At the r2SCAN level, lutetium oxysulphide (Lu₂O₂S) (#164) shows an electron density of states mass of 1.2 m_e, an effective density of conduction states at 300 K of 3.1e+19 per cm³, a distance to the next conduction band of 1.48 eV, a hole mass of 0.98 m_e, a hole density of states mass of 2.9 m_e and an effective density of valence states at 300 K of 1.3e+20 per cm³.
At the r2SCAN level, Al5As3Se3 (Pmm2) shows an electron density of states mass of 0.58 m_e, an effective density of conduction states at 300 K of 1.1e+19 per cm³, a distance to the next conduction band of 0.02 eV, a hole mass of 1.1 m_e, a hole density of states mass of 2.6 m_e and an effective density of valence states at 300 K of 1e+20 per cm³.